## a 6-atom Nb cluster on monolayer 1T-PtSe2
r²SCAN+rVV10 results
remark: this method missed its lab check; reactions weren't searched for, so a lower one may exist
energy of the surface-bond-breaking configuration relative to the lowest-energy intact configuration: -12.97 eV